DFT results

1. Pt5In2Ga (Pbam): r2SCAN average distance between In and its 12 nearest neighbours 2.876 Å
2. orthorhombic Al2 C4 Hg1 In1 Nb8 (Imm2): r2SCAN average distance between In and its 12 nearest neighbours 3.098 Å